{"compound": "GdPtP", "space_group": "P-6m2", "system": "(11-20) surface, 4.1 Å film", "method": "DFT (r2SCAN)", "computed bandgap energy [eV]": 0.0}